DFT results

## Sc3Si2N3O4 (I-4m2), at 2.5 GPa
PBEsol results
volume: 9 Å^3/atom

## Ta2WGeSi4 (Pmm2)
MACE-MPA-0 (machine-learned potential) results
volume: 15 Å^3/atom

## KTaO3 (Pm-3m), started as R3c
MACE-MPA-0 (machine-learned potential) results
remark: doubtful
relative energy E_rel (reference: Pnma structure): -225.7 meV atom⁻¹

## HfZrO4 (Pmmn), +2% biaxial strain in the (001) plane, other dimensions held
PBEsol results
remark: without LO-TO splitting
highest phonon wavenumber at q = 0 (without LO–TO splitting): 632 1/cm

## Cd2SSe (P3m1), +2.25% biaxial strain in the (0001) plane
SevenNet-l3i5 (machine-learned potential) results
volume: 29 Å^3/atom

## BAlSb2 (#115), -1.2% strain applied along the [110] axis
PBE results
minimum optical phonon frequency ω_min at the Γ point (imaginary modes negative): 71.45 1/cm

## W3ReS2Se6 (#6), biaxial ε∥ = +1.5%, (001) plane
GFN1-xTB (tight binding) results
volume: 19 Å^3/atom

## In3AlP3As (#39), +0.5% strain applied along the [010] axis
PBEsol results
maximum distance from In to its first-shell neighbors: 2.621 Å
strain averaged over the two transverse directions: -0.140 %